Simulation summary

SCAN+rVV10 run on rock salt YbAs finished: mean density of states in a window of roughly ±0.2 eV centred on E_F = 0.089 states/eV per atom
HSE06 run on L12 Pt3Pu (remark: doubtful) finished: mean density of states in a window of roughly ±0.2 eV centred on E_F = 0.606 states/eV per atom, spin polarization near E_F = 89.54 %, largest local magnetic moment (spin contribution) = 4.220 μ_B
LDA (VWN) run on MoTiN2 [R-3m] finished: mean density of states in a window of roughly ±0.2 eV centred on E_F = 0.558 states/eV per atom, ⟨v_F⟩ = 5.251 10⁵ m/s
PBEsol run on Pd2Ni2Pt4Zn [Imm2] finished: mean density of states in a window of roughly ±0.2 eV centred on E_F = 1.226 states/eV per atom, spin polarization near E_F = -15.57 %, largest local magnetic moment (spin contribution) = 0.398 μ_B
HSE06 run on W6VTa [Cmmm] (remark: doubtful) finished: mean density of states in a window of roughly ±0.2 eV centred on E_F = 0.319 states/eV per atom
MS2 run on MgCdSTe [I-4m2], under 6 GPa (remark: doubtful: the average over energy may be far from the value at the Fermi level itself, and can even change the other way) finished: mean density of states in a window of roughly ±0.2 eV centred on E_F = 0.068 states/eV per atom
r2SCAN run on Ni3Pd3Co4 [P3m1] finished: mean density of states in a window of roughly ±0.2 eV centred on E_F = 1.002 states/eV per atom, spin polarization near E_F = -71.32 %, largest local magnetic moment (spin contribution) = 2.065 μ_B
MS-B86bl run on PdTiGe [P-62m], uniaxial strain ∥ [1-100]: +1% finished: mean density of states in a window of roughly ±0.2 eV centred on E_F = 0.467 states/eV per atom
vdW-DF3-opt1 run on Al2B2NAs3 [Amm2], on the lattice of Ga2B2NAs3 finished: mean density of states in a window of roughly ±0.2 eV centred on E_F = 0.138 states/eV per atom
TPSS run on Ni2MgSrSi2 [P-3m1] finished: mean density of states in a window of roughly ±0.2 eV centred on E_F = 0.455 states/eV per atom
BEEF-vdW run on Ni5Pd2Fe [I4/mmm], under 1.5 GPa finished: mean density of states in a window of roughly ±0.2 eV centred on E_F = 0.941 states/eV per atom, spin polarization near E_F = -62.07 %, largest local magnetic moment (spin contribution) = 2.917 μ_B
vdW-DF3-opt2 run on Ge3S2Te4 [P3m1], under 2 GPa finished: mean density of states in a window of roughly ±0.2 eV centred on E_F = 0.640 states/eV per atom
HSE06 run on NiNbSi3 [Cmmm] finished: mean density of states in a window of roughly ±0.2 eV centred on E_F = 0.403 states/eV per atom
r2SCAN+SOC run on PtVSSe3 [P3m1] finished: mean density of states in a window of roughly ±0.2 eV centred on E_F = 0.454 states/eV per atom, largest local magnetic moment (spin contribution) = 1.577 μ_B, maximum absolute site-resolved orbital moment m_orb = 0.045 μ_B
vdW-DF3-opt1 run on In2Ni4Au3 [C2/m], +2% isotropic strain within the (001) plane finished: mean density of states in a window of roughly ±0.2 eV centred on E_F = 0.599 states/eV per atom
r2SCAN+SOC run on Al4InGaN2 [P-6m2] finished: mean density of states in a window of roughly ±0.2 eV centred on E_F = 0.169 states/eV per atom
PBEsol run on CdSn4Te5 [I4/mmm] finished: mean density of states in a window of roughly ±0.2 eV centred on E_F = 0.149 states/eV per atom
PBEsol+SOC run on RuI3 [P6_3/mcm] finished: mean density of states in a window of roughly ±0.2 eV centred on E_F = 1.009 states/eV per atom
PBEsol+SOC run on Zn2Mn2N [P4/mmm] finished: mean density of states in a window of roughly ±0.2 eV centred on E_F = 0.630 states/eV per atom, largest local magnetic moment (spin contribution) = 3.377 μ_B, maximum absolute site-resolved orbital moment m_orb = 0.022 μ_B
PBEsol run on Au3AsSe4 [P-43m] finished: mean density of states in a window of roughly ±0.2 eV centred on E_F = 0.544 states/eV per atom, G_VRH = 8.94 GPa, E_Hill = 25.71 GPa, C11 = 75.58 GPa, C12 = 66.68 GPa, C44 = 14.21 GPa
r2SCAN run on CoAu7 [I4/mmm], on the lattice of CoPd7 finished: mean density of states in a window of roughly ±0.2 eV centred on E_F = 0.280 states/eV per atom, spin polarization near E_F = -8.07 %, largest local magnetic moment (spin contribution) = 1.966 μ_B
WC run on GaNiRhMn [Pmmm] finished: mean density of states in a window of roughly ±0.2 eV centred on E_F = 0.408 states/eV per atom, ⟨v_F⟩ = 4.289 10⁵ m/s, spin polarization near E_F = 4.52 %, largest local magnetic moment (spin contribution) = 3.466 μ_B
BEEF-vdW run on MgSc2CSn [P4/mmm] finished: mean density of states in a window of roughly ±0.2 eV centred on E_F = 0.154 states/eV per atom, G_VRH = 75.92 GPa, E_Hill = 177.8 GPa, C11 = 206.7 GPa, C12 = 34.34 GPa, C13 = 41.18 GPa
HSE06 run on AgCrTa2 [P4/mmm] finished: mean density of states in a window of roughly ±0.2 eV centred on E_F = 0.572 states/eV per atom, ⟨v_F⟩ = 4.383 10⁵ m/s